compound	space group	case	functional	electronic density of states near the Fermi level (within about 0.2 eV) [states/eV per atom]	spin polarization P close to the Fermi level [%]	largest on-site spin moment [Bohr magnetons]
(11-20) MoMnGaC surface	P-3m1	7.4 Å thick film	r2SCAN meta-GGA	0.519	-2.25	3.168